Calculated properties

Nb₄AlB (space group P4/mcc, tetragonal) / vdW-DF2 (remark: doubtful: it includes the strain energy of another functional's geometry) / heat of formation: -0.3 eV/atom
Co₂AlSi (space group Fm3̄m, cubic) / PET-OMat-S (machine-learned potential) / heat of formation: -0.6 eV/atom
Ba₂Ga₂Al₂Se₇S (space group Cm, monoclinic) / r2SCAN / heat of formation: -1.4 eV/atom
Hf₄RhCu (space group P4/mmm, tetragonal) / BEEF-vdW (remark: doubtful: it includes the strain energy of another functional's geometry) / heat of formation: -0.4 eV/atom
LaAuS2 (space group C2/m) / MACE-MPA-0 (machine-learned potential) / heat of formation: -1.4 eV/atom
BaAu₂GeS₂Se₂ (space group P2₁2₁2, orthorhombic) / PBEsol / heat of formation: -0.7 eV/atom
Sr₂RuH₆ (space group Fm3̄m, cubic) / PET-OMAD-S (machine-learned potential) / heat of formation: -0.6 eV/atom
Ca₂AuO₂Br (space group R3̄m, rhombohedral) / WC (remark: doubtful: it includes the strain energy of another functional's geometry) / heat of formation: -2.2 eV/atom
Zr₂TaGe₂ (space group P4/mbm, tetragonal) / N12 (remark: doubtful: it includes the strain energy of another functional's geometry) / heat of formation: -0.9 eV/atom
Mn₃Ni (space group I4/mmm, tetragonal) / PBEsol (remark: doubtful) / heat of formation: 0.0 eV/atom
Na₅HF₄ (space group C2/m, monoclinic) / SevenNet-0+D3(BJ) (machine-learned potential) / heat of formation: -2.3 eV/atom
CaMg₂S₃ (space group Immm, orthorhombic) / r2SCAN / heat of formation: -1.9 eV/atom